Co3IrGe4 in C2/m was studied in r²SCAN, where its V/N equals 13.8 A^3/atom.
Within r²SCAN, ordered In₂Se₀.₅S₀.₅ in No. 166 (under 2 GPa) is found to have a V/N of 25.1 A^3/atom.
Within HISS, Fe₈Co₄SnGe₃ in No. 215 (remark: doubtful) is found to have a V/N of 13.2 A^3/atom.
Zr₅N₄ in No. 166 (under 5 GPa) was studied in PET-OMat-S (machine-learned potential), where its V/N equals 13.2 A^3/atom.